DFT results

reactant complex of the gas-phase oxidative addition Rh(acac) + N2H4 → Rh(acac)(NH2)2, triplet; acac: acetylacetonate / ωB97X-D3(BJ) / total Hirshfeld charge of the reactant 1 fragment -0.15 e / net unpaired spin population on the atoms from the first reactant 1.97
initial complex formed between RhCl3 and HI in the gas phase before the oxidative-addition step that yields RhHCl3I, singlet / ωB97X-D3(BJ) / total Hirshfeld charge of the reactant 1 fragment -0.25 e
reactant complex of the gas-phase protolysis MnCp2 + N2H4 → Mn(NH2NH)Cp + CpH, sextet / ωB97X-D3(BJ) / total Hirshfeld charge of the reactant 1 fragment -0.20 e / net unpaired spin population on the atoms from the first reactant 4.94
reactant complex of the gas-phase ligand exchange Mo(N(CH3)2)4 + Al(CH3)2Cl → Mo(N(CH3)2)3Cl + Al(N(CH3)2)(CH3)2, singlet / ωB97X-V / total Hirshfeld charge of the reactant 1 fragment 0.20 e